PBEsol0 run on Al5N2As3 (space group I-4m2) finished: theoretical smallest direct gap = 2.787 eV
DFT (PBEsol) run on Ge2Si (space group Imm2), uniaxial strain ε = -1.5% along [001] finished: theoretical smallest direct gap = 0.925 eV